Simulation summary

CaAl2C2 in #164 by RPA@r²SCAN -> formation enthalpy -0.39 eV/atom
NiAlGe in #129 by LDA (remark: doubtful: it includes the strain energy of another functional's geometry) -> formation enthalpy -0.40 eV/atom
HfPt2Si2 in #139 by MACE-MPA-0 (machine-learned potential) -> formation enthalpy -0.78 eV/atom
W5TiN6 in #156 by rMS-RPBEl -> formation enthalpy -0.04 eV/atom